We ran LDA on Pt4S3Se3Te2 (Pm) (+1.6% uniaxial strain along [010]) and found that its electronic density of states near the Fermi level (within about 0.4 eV) is 0.253 states/eV per atom.

When Ti3Hf2C2N3 (Imm2) is calculated with r2SCAN, the electronic density of states near the Fermi level (within about 0.2 eV) is 0.329 states/eV per atom.

We ran PBE on C6GeSi5 (P3m1) and found that its cell volume per atom is 10.8 Å³ per atom.

When PbSe2Te2Zn3 (Cm) (+2.4% (010) biaxial strain, out-of-plane dimension fixed) is calculated with PBEsol, the average nearest-neighbor distance is 2.584 Å, the min. Se–1NN distance is 2.466 Å and the longest Se–neighbour distance in the first coordination sphere is 2.490 Å.

We ran GLLB-SC on Cd5S4Se (Cm) and found that its electron effective mass m* is 0.15 m_e.

In the lab, unstrained AlN (wurtzite, P63mc) shows a static permittivity of 9.14. We ran PBEsol on aluminum nitride (+3% strain along [11-20], no Poisson relaxation) and found that its static dielectric constant is 9.0.

We ran PBE on half-Heusler HfPtGe (F-43m) and found that its elastic stiffness constant C44 is 77.22 GPa, its Poisson's ratio νH in the Hill approximation is 0.322, its longitudinal wave speed cL in a polycrystal is 4.298 km/s, its vt (polycrystal) is 2.201 km/s and its θD^el is 272.2 K.

We ran PBEsol on Mg3Se2Te (P3m1) (-0.75% biaxial strain in the (0001) plane) and found that its cell volume per atom is 28.2 Å³ per atom.

When ReS4W (P-6m2) (P = 1 GPa) is calculated with rVV10, the electronic density of states near the Fermi level (within about 0.2 eV) is 0.533 states/eV per atom, the spin polarisation of the electronic states near the Fermi level is 21.16 % and the largest atomic spin magnetic moment is 0.332 μB.

We ran PBE on Co2CrFe3O8 (R-3m) (-1.5% biaxial strain parallel to (0001)) and found that its cell volume per atom is 10.2 Å³ per atom.

When WMo3 (R-3m) is calculated with r²SCAN+rVV10, the electronic density of states near the Fermi level (within about 0.2 eV) is 0.516 states/eV per atom and the mean carrier speed at the Fermi energy is 7.999 10⁵ m/s.

When CdHg2Se6Zn3 (Cm) is calculated with Stillinger-Weber (force field) (remark: without LO-TO splitting), the highest-frequency Γ mode without LO–TO splitting is 322 1/cm.